Computed values

According to DFT-LDA, Pt on the Ni site (Pt_Ni) (next to 6 Au and 6 Ni) in Ni7Au2 (space group #162) (substitution level 1/21) has a N(E) within ~0.4 eV of EF of 1.528 states/eV per atom, a spin polarisation of the electronic states near the Fermi level of -62.54 % and a max. atomic spin moment ms of 0.643 μ_B.